Computed values

An aluminum dopant on a lanthanum site paired with interstitial hydrogen in A-type La2O3 (charge 0, spin 1/2, about C1 symmetry, nucleus: La with 7 O at 2.33 to 2.80 Å and 1 H at 2.69 Å, with the most spin) was studied in HSE06 hybrid DFT (remark: this charge is never the stable one; the cell is far too small for this state; the isotropic part lacks core polarization), where its isotropic hyperfine constant a_iso of ¹³⁹La equals 53.0 MHz and its b(¹³⁹La) (A∥ = a_iso + 2b) equals 10.5 MHz.